Calculated properties

Q: What does MACE-MPA-0 (machine-learned potential) give for SiGeO4 (P63) (remark: doubtful: the cell and its end members may not have kept one structure)?
A: The enthalpy of mixing ΔH_mix from the P6322 end members SiO2 and GeO2 is 9.175 meV atom⁻¹.

Q: What does r²SCANh give for SiGe3O8 (P3) (remark: doubtful: it includes the strain energy of another functional's geometry)?
A: The enthalpy of mixing ΔH_mix from the P6322 end members SiO2 and GeO2 is 5.407 meV atom⁻¹.

Task: estimate the AM05 result for Si3GeO8 (P3) (remark: doubtful: it includes the strain energy of another functional's geometry).
Answer: enthalpy of mixing ΔH_mix from the P6322 end members SiO2 and GeO2 5.861 meV atom⁻¹